| Formula | System | Theory | Remark | Result |
|---|---|---|---|---|
| 2-atom Mo cluster on Mo(110), with half a layer of O in threefold hollows (2×1) | lowest energy found, reactions with the surface allowed | GGA-PBEsol | the same calculation in r2SCAN+rVV10 missed its lab check; it reacts with the surface, and a lower structure may well be missing | cluster binding energy per atom vs. separated adatoms on the surface (positive = bound) 1.01 eV; energy per atom above the bulk-metal reference 1.25 eV; per-atom atomisation energy of the adsorbed cluster into gas-phase atoms, leaving the clean slab 5.87 eV |
| a 6-atom Mo cluster on bare TiC(100) | lowest form found, unreacted with the surface | RPBE | the same calculation in r2SCAN+rVV10 missed its lab check | cluster binding energy per atom vs. separated adatoms on the surface (positive = bound) 1.16 eV; dissociation energy for loss of one atom as an isolated adatom 1.62 eV; energy per atom above the bulk-metal reference 1.33 eV; per-atom atomisation energy of the adsorbed cluster into gas-phase atoms, leaving the clean slab 4.32 eV; energy cost of dividing into two surface-bound clusters with 4 and 2 atoms 1.53 eV |
| a 2-atom Nb cluster on Si(111), with one H on each top Si atom | lowest form found, including any reaction with the surface | rev-vdW-DF2 | the same calculation in r2SCAN+rVV10 missed its lab check; it reacts with the surface, and a lower structure may well be missing | cluster binding energy per atom vs. separated adatoms on the surface (positive = bound) 0.94 eV; energy per atom above the bulk-metal reference 2.48 eV |
| a 6-atom Cu cluster on Cu(111) | lowest form found, unreacted with the surface | r2SCAN+rVV10 | this method missed its lab check | cluster binding energy per atom vs. separated adatoms on the surface (positive = bound) 0.42 eV; dissociation energy for loss of one atom as an isolated adatom 0.67 eV; energy per atom above the bulk-metal reference 0.53 eV; per-atom atomisation energy of the adsorbed cluster into gas-phase atoms, leaving the clean slab 3.61 eV; energy cost of dividing into two surface-bound clusters with 4 and 2 atoms 1.07 eV; energy cost of dividing into two surface-bound clusters with 3 and 3 atoms 1.17 eV |
| Ru_4 on ML 1T-SnS2 | lowest-energy isomer identified, without surface reaction | GGA-PBEsol | the same calculation in r2SCAN+rVV10 missed its lab check; rests on an intact structure that is metastable against reacting with the surface; the flat form isn't level | cluster binding energy per atom vs. separated adatoms on the surface (positive = bound) 0.13 eV; energy per atom above the bulk-metal reference 1.48 eV; per-atom atomisation energy of the adsorbed cluster into gas-phase atoms, leaving the clean slab 6.29 eV |
| Ru_n (n = 2) on an α-cristobalite SiO2(101) slab carrying 4.9 surface NH2 groups/nm² | lowest-energy isomer identified, without surface reaction | HSE06+D3(BJ)//r2SCAN+rVV10 | the same calculation in r2SCAN+rVV10 missed its lab check; may include a change of the surface itself; an atom lies within the surface; the program warned about an electronic state; the surface is metastable, as it has a lower form | cluster binding energy per atom vs. separated adatoms on the surface (positive = bound) 0.65 eV; dissociation energy for loss of one atom as an isolated adatom 1.30 eV |
| 3-atom Ir cluster on bare C54-TiSi2(001) | lowest energy found, reactions with the surface allowed | r2SCAN+rVV10 | this method missed its lab check; may include a change of the surface itself; it reacts with the surface, and a lower structure may well be missing; the thin slab distorts; the surface is metastable, as it has a lower form | cluster binding energy per atom vs. separated adatoms on the surface (positive = bound) -0.39 eV; energy per atom above the bulk-metal reference -0.76 eV; per-atom atomisation energy of the adsorbed cluster into gas-phase atoms, leaving the clean slab 8.34 eV |
| a 2-atom Au cluster on monolayer WSe2 | lowest form found, unreacted with the surface | rev-vdW-DF2 | the same calculation in r2SCAN+rVV10 missed its lab check | cluster binding energy per atom vs. separated adatoms on the surface (positive = bound) 0.93 eV; dissociation energy for loss of one atom as an isolated adatom 1.86 eV; energy per atom above the bulk-metal reference 1.58 eV; per-atom atomisation energy of the adsorbed cluster into gas-phase atoms, leaving the clean slab 1.79 eV |
| Au cluster with 4 atoms on Ir(111) | lowest-energy isomer identified, without surface reaction | r2SCAN+rVV10 | this method missed its lab check; a larger cell may hold a lower, longer shape | cluster binding energy per atom vs. separated adatoms on the surface (positive = bound) 0.18 eV; dissociation energy for loss of one atom as an isolated adatom 0.32 eV; energy per atom above the bulk-metal reference 0.19 eV; per-atom atomisation energy of the adsorbed cluster into gas-phase atoms, leaving the clean slab 3.63 eV; energy cost of dividing into two surface-bound clusters with 2 and 2 atoms 0.41 eV |
| Mn_5 on clean TiN(100) | lowest-energy isomer identified, without surface reaction | RPBE | the same calculation in r2SCAN+rVV10 missed its lab check | cluster binding energy per atom vs. separated adatoms on the surface (positive = bound) 1.05 eV; dissociation energy for loss of one atom as an isolated adatom 1.82 eV; per-atom atomisation energy of the adsorbed cluster into gas-phase atoms, leaving the clean slab 2.07 eV; energy cost of dividing into two surface-bound clusters with 3 and 2 atoms 2.28 eV |
| Au_3 on Ru(0001)-(2×2)-O (0.25 ML, hcp sites) | lowest-energy isomer identified, without surface reaction | GGA-PBEsol | the same calculation in r2SCAN+rVV10 missed its lab check | cluster binding energy per atom vs. separated adatoms on the surface (positive = bound) 0.15 eV; dissociation energy for loss of one atom as an isolated adatom 0.27 eV; energy per atom above the bulk-metal reference 0.45 eV; per-atom atomisation energy of the adsorbed cluster into gas-phase atoms, leaving the clean slab 3.28 eV |
| a 3-atom Pt cluster on Pt(111) | lowest form found, unreacted with the surface | RPBE | the same calculation in r2SCAN+rVV10 missed its lab check | cluster binding energy per atom vs. separated adatoms on the surface (positive = bound) 0.28 eV; dissociation energy for loss of one atom as an isolated adatom 0.60 eV; energy per atom above the bulk-metal reference 0.68 eV; per-atom atomisation energy of the adsorbed cluster into gas-phase atoms, leaving the clean slab 4.15 eV |
| Ni_5 on clean AlN(10-10) | lowest-energy isomer identified, without surface reaction | GGA-PBEsol | the same calculation in r2SCAN+rVV10 missed its lab check | cluster binding energy per atom vs. separated adatoms on the surface (positive = bound) 0.92 eV; dissociation energy for loss of one atom as an isolated adatom 1.28 eV; energy per atom above the bulk-metal reference 1.20 eV; per-atom atomisation energy of the adsorbed cluster into gas-phase atoms, leaving the clean slab 4.26 eV; energy cost of dividing into two surface-bound clusters with 3 and 2 atoms 1.22 eV |
| Mo_2 adsorbed on 4H-SiC(0001) precovered with 1 ML of H (one atop each topmost Si) | lowest energy found, reactions with the surface allowed | GGA-PBEsol | the same calculation in r2SCAN+rVV10 missed its lab check; it reacts with the surface, and a lower structure may well be missing | cluster binding energy per atom vs. separated adatoms on the surface (positive = bound) 1.20 eV; energy per atom above the bulk-metal reference 3.31 eV; per-atom atomisation energy of the adsorbed cluster into gas-phase atoms, leaving the clean slab 3.81 eV |
| In cluster with 6 atoms on Ta(110) | lowest-energy isomer identified, without surface reaction | RPBE | the same calculation in r2SCAN+rVV10 missed its lab check; a larger cell may hold a lower, longer shape | cluster binding energy per atom vs. separated adatoms on the surface (positive = bound) 0.18 eV; dissociation energy for loss of one atom as an isolated adatom 0.24 eV; per-atom atomisation energy of the adsorbed cluster into gas-phase atoms, leaving the clean slab 2.59 eV; energy cost of dividing into two surface-bound clusters with 4 and 2 atoms 0.40 eV; energy cost of dividing into two surface-bound clusters with 3 and 3 atoms 0.33 eV |
| Al_3 on clean MgO(100) | lowest-energy isomer identified, without surface reaction | rev-vdW-DF2 | the same calculation in r2SCAN+rVV10 missed its lab check | cluster binding energy per atom vs. separated adatoms on the surface (positive = bound) 0.80 eV; dissociation energy for loss of one atom as an isolated adatom 1.19 eV; energy per atom above the bulk-metal reference 1.31 eV; per-atom atomisation energy of the adsorbed cluster into gas-phase atoms, leaving the clean slab 2.04 eV |